First-principles data

Calculations on HfBaH6 (R-3m) with AM05 (remark: doubtful: it includes the strain energy of another functional's geometry) yield a heat of formation of -0.29 eV per atom.

Calculations on ordered Ga0.5Al0.5Sb (P-4m2) with RPBE yield a volume of 30.9 Å3/atom.